Calculated properties

RPBE//rev-vdW-DF2 gives the elementary step CHCHCCHO* + * → CHCHCCO* + H* on Ir(100) an activation barrier relative to the adsorbed reactant of 0.48 eV.
optB88-vdW//rev-vdW-DF2 gives the reaction chd* → cyclo[CH2CHCHCHCHCH]* + H* on Ru(0001) precovered with 3.1 Me-amd per nm² (1.59 nm² cell, Me-amd: N,N'-dimethylacetamidinate, chd: 1,3-cyclohexadiene) (remark: the same calculation in rev-vdW-DF2 missed its lab check on clean surfaces' barriers) an activation barrier relative to the adsorbed reactant of 1.01 eV.
RPBE//rev-vdW-DF2 gives the reaction Ru(C6H6)(chd)* → Ru(cyclo[CCHCHCHCHCH])(chd)* + H* on Al-terminated RuAl(100) precovered with 1.2 chd per nm² (1.61 nm² cell, chd: 1,3-cyclohexadiene) (remark: the barrier may be too low, as DFT didn't follow the whole path; the reactant is unbound in this method, so this means little) an activation barrier relative to the adsorbed reactant of 1.34 eV.
RPBE//rev-vdW-DF2 predicts that SiH₂I₂* dissociation to SiH₂I* + I* on the (111) face of Si-terminated CoSi₂ carrying 1.3 ⁱPr-amd per nm² (1.49 nm² cell, iPr-amd: N,N'-diisopropylacetamidinate) (remark: the reactant is unbound in this method, so this means little) has an activation barrier relative to the adsorbed reactant of 1.45 eV.
RPBE//rev-vdW-DF2 predicts that the reaction MoCp(CO)2(NO)* → MoCp(CO)(NO)* + CO* on Mo(110) precovered with 9.1 CO per nm² (1.75 nm² cell) (remark: an adsorbed state may be short-lived; the barrier may be too high, as the path starts above the reactants' lowest state) has an activation barrier relative to the adsorbed reactant of 1.71 eV.
r2SCAN+rVV10//rev-vdW-DF2 predicts that the reaction Rh(CH2CHCHCH2)(Cp)* → Rh(CH2CHCCH2)(Cp)* + H* on Rh(211) precovered with 7.9 O per nm² (1.78 nm² cell) (remark: the same calculation in rev-vdW-DF2 missed its lab check on clean surfaces' barriers; the surface itself rearranges; the layer rearranges into a higher form than its reference, and a lower one may exist; the slab's lower magnetic state isn't used) has an activation barrier relative to the adsorbed reactant of 0.96 eV, a transition-state level on the energy profile, with the gas-phase reactant as zero of -1.36 eV and a ΔETS relative to the clean surface (gas-phase reference for both) of 2.01 eV.
rev-vdW-DF2 gives the dissociation of adsorbed SiBrCl₃ into adsorbed SiCl₃ and adsorbed Br on the Si-terminated (021) surface of ZrSi₂ (c < a < b setting) (remark: this method missed its lab check; DFT didn't follow the whole path) an activation barrier relative to the adsorbed reactant of 0.22 eV and a transition-state level on the energy profile, with the gas-phase reactant as zero of -0.18 eV.
r2SCAN+rVV10//rev-vdW-DF2 gives bond scission in adsorbed CH₃CHCH₂N(CH₃)CH₃ yielding CH₃N(CH₃)CH₂CHCH₂* + H* on the Ni/Si termination of NiSi(010) (Miller indices for b < a < c) (remark: the same calculation in rev-vdW-DF2 missed its lab check) an activation barrier relative to the adsorbed reactant of 1.62 eV.
rev-vdW-DF2 predicts that AlBrI₂* dissociation to AlI₂* + Br* on the (110) face of Al-terminated D0₂₃ (ZrAl3-type) ZrAl₃ (remark: this method missed its lab check) has an activation barrier relative to the adsorbed reactant of 0.02 eV and a transition-state level on the energy profile, with the gas-phase reactant as zero of -2.55 eV.
optB88-vdW//rev-vdW-DF2 predicts that the reaction SiH₃CH₃* → CH₃* + SiH₃* on Si-terminated tetragonal WSi₂(112) precovered with 14.5 Si per nm² (1.24 nm² of surface per periodic cell) (remark: the same calculation in rev-vdW-DF2 missed its lab check on clean surfaces' barriers; the surface itself rearranges; the layer rearranges into a lower form than its reference; an adsorbed state may be short-lived; the search may have missed a lower arrangement of the layer) has an activation barrier relative to the adsorbed reactant of 1.95 eV.
r2SCAN+rVV10//rev-vdW-DF2 gives the NbSi₂(101̄2) surface reaction SiCl₄* → SiCl₃* + Cl* (Si-terminated slab, 13.7 at./nm² of preadsorbed Si) (1.53 nm² of surface per periodic cell) (remark: the same calculation in rev-vdW-DF2 missed its lab check on clean surfaces' barriers; the layer has a lower arrangement that the search missed) an activation barrier relative to the adsorbed reactant of 0.46 eV and a transition-state level on the energy profile, with the gas-phase reactant as zero of 0.01 eV.
rev-vdW-DF2 gives the elementary step CH₂CCHCC* + * → CHCCHCC* + H* on NiAl(100) with Al termination (remark: this method missed its lab check) an activation barrier relative to the adsorbed reactant of 0.89 eV.
RPBE//rev-vdW-DF2 gives the reaction Al(CH2CHCH2)(N(CH3)2)2* → Al(N(CH3)2)2* + CH2CHCH2* on Al-terminated Ni2Al3(10-11) (remark: the barrier may be too low, as DFT didn't follow the whole path; the barrier may be far too high, as the path may not begin at the reactant's lowest pose) an activation barrier relative to the adsorbed reactant of 0.39 eV and a transition-state level on the energy profile, with the gas-phase reactant as zero of -1.06 eV.
r2SCAN+rVV10//rev-vdW-DF2 gives the reaction SiH3CH3* → SiH2CH3* + H* on Si-terminated IrSi(011) (axes b < a < c) precovered with 7.6 Si per nm² (1.57 nm² cell) (remark: the same calculation in rev-vdW-DF2 missed its lab check on clean surfaces' barriers) an activation barrier relative to the adsorbed reactant of 0.19 eV, a reverse Ea relative to isolated adsorbed products of 1.38 eV and a transition-state level on the energy profile, with the gas-phase reactant as zero of -0.21 eV.
optB88-vdW//rev-vdW-DF2 predicts that the reaction MoH2Cp2* → MoHCp2* + H* on Mo/Si-terminated tetragonal MoSi2(110) (remark: the same calculation in rev-vdW-DF2 missed its lab check) has an activation barrier relative to the adsorbed reactant of 0.34 eV and a transition-state level on the energy profile, with the gas-phase reactant as zero of -2.50 eV.
RPBE//rev-vdW-DF2 gives dissociation of adsorbed SiH₃N(CH₃)₂ into adsorbed N(CH₃)₂ and SiH₃ on the Si-terminated (111) surface of C54 TiSi₂ carrying 10.3 Cl atoms per nm² (1.36 nm² of surface per periodic cell) (remark: the surface itself rearranges; the layer rearranges into a lower form than its reference; it may split as it lands; the layer has a lower arrangement that the search missed; the barrier may be too high, as the path starts above the reactants' lowest state; counts from the reactant's rearranged layer; the top may be too high, as its layer is in a higher form than the reactant's; may include a further rebuilding of the surface; DFT didn't follow the whole path; the reactant is unbound in this method, so this means little) an activation barrier relative to the adsorbed reactant of 3.39 eV.
RPBE//rev-vdW-DF2 gives the reaction Al(EtCp)I2* → AlI2* + (EtCp)* on Al/Ir-terminated IrAl(110) (remark: an adsorbate's ring lies on the surface, and has nearly left its metal; further bonds break past the saddle) an activation barrier relative to the adsorbed reactant of 0.68 eV.
optB88-vdW//rev-vdW-DF2 gives the reaction Al(N(CH3)2)(hfac)* → Al(N(CH3)2)* + hfac* on Al/Cu-terminated η2-CuAl(001) (axes b < c < a) (hfac: hexafluoroacetylacetonate) (remark: the same calculation in rev-vdW-DF2 missed its lab check; the barrier may be too low, as DFT didn't follow the whole path) an activation barrier relative to the adsorbed reactant of 1.38 eV.
optB88-vdW//rev-vdW-DF2 gives the reaction Cu(CH3C(O)CHC(CH2)O)(P(CH3)3)* → Cu(P(CH3)3)* + CH3C(O)CHC(CH2)O* on Al/Cu-terminated θ-CuAl2(101) (remark: the same calculation in rev-vdW-DF2 missed its lab check; the saddle has no imaginary mode on a rigid slab; DFT didn't follow the whole path; an earlier saddle may be higher) an activation barrier relative to the adsorbed reactant of 0.39 eV.
r2SCAN+rVV10//rev-vdW-DF2 predicts that the reaction SiH2I2* → SiHI2* + H* on Si-terminated PtSi(011) (axes b < a < c) precovered with 5.1 F per nm² (1.58 nm² cell) (remark: the same calculation in rev-vdW-DF2 missed its lab check on clean surfaces' barriers; it may split as it lands) has an activation barrier relative to the adsorbed reactant of 0.44 eV.
optB88-vdW//rev-vdW-DF2 gives the reaction CHCC* → CH* + C2* on N-terminated ε-TaN(10-11) (remark: the same calculation in rev-vdW-DF2 missed its lab check) an activation barrier relative to the adsorbed reactant of 1.31 eV.
RPBE//rev-vdW-DF2 predicts that OC(O)CC(O)O* → CC(O)O* + CO₂* on Pt(111) has an activation barrier relative to the adsorbed reactant of 0.72 eV.
rev-vdW-DF2 predicts that the CH₂CCH₂–H bond-breaking step CH₂CHCH₂* → CH₂CCH₂* + H* on Si-terminated NiSi₂(111) with 5.2 CH₃ nm⁻² preadsorbed (1.15 nm² of surface per periodic cell) (remark: this method missed its lab check on clean surfaces' barriers) has an activation barrier relative to the adsorbed reactant of 1.32 eV, a reverse Ea relative to isolated adsorbed products of 1.03 eV and a ΔETS relative to the clean surface (gas-phase reference for both) of 0.48 eV.